Calculated properties

Task: estimate the ωB97M-V/SMD//B3LYP-D4 result for the first transition state in the aqueous cleavage of the Ga-O bond of Ga(OH)2(H2O)-OGa(OH)2(H2O) (a cluster model of Ga2O3) by two HF (3 further explicit waters, etchant at 1 mol/L, its parts already together, a path on which the metal first binds the new group; at this point: Ga-F forms).
Answer: Ga(central)–O(leaving) Wiberg index 0.55, IAO partial charge of the central Ga 1.42 e, q$_{IAO}$(leaving O) -0.83 e and Wiberg bond index of the forming Ga–F bond 0.12

Q: What does ωB97M-V/SMD//B3LYP-D4 give for transition state 3 of the Ga(OH)F(H$_{2}$O)-OGa(OH)$_{2}$(H$_{2}$O) + HF$_{2}$⁻ reaction in water (Ga–O scission pathway, cluster model of Ga$_{2}$O$_{3}$) (3 further explicit waters, etchant at 1 mol/L, a path on which the metal first binds the new group; at this point: Ga-O breaks)?
A: The Ga(central)–O(leaving) Wiberg index is 0.07, the IAO partial charge of the central Ga is 1.42 e and the q$_{IAO}$(leaving O) is -0.87 e.

Task: estimate the ωB97M-V/SMD//B3LYP-D4 result for the first transition state in the aqueous cleavage of the Ga-O bond of [Ga(OH)3-OSi(OH)3]⁻ (a cluster model of a silicate of Ga) by H2O2 (keeping its O-O bond) (3 further explicit waters, etchant at 1 mol/L, a path on which the metal first binds the new group; at this point: Ga-O forms and H transfer).
Answer: Ga(central)–O(leaving) Wiberg index 0.64, IAO partial charge of the central Ga 1.36 e, q$_{IAO}$(leaving O) -1.01 e and Wiberg bond index of the forming Ga–O bond 0.07

Task: estimate the ωB97M-V/SMD//B3LYP-D4 result for Ga(OH)$_{2}$(H$_{2}$O)-OGa(OH)$_{2}$(H$_{2}$O) dissolved in water (before any attack on the bond shown by the dash, its lowest tautomer has a proton moved).
Answer: Ga(central)–O(leaving) Wiberg index 0.45, IAO partial charge of the central Ga 1.41 e, q$_{IAO}$(leaving O) -0.82 e, energy of the highest occupied molecular orbital -10.924 eV and LUMO energy (may be a diffuse state) 0.273 eV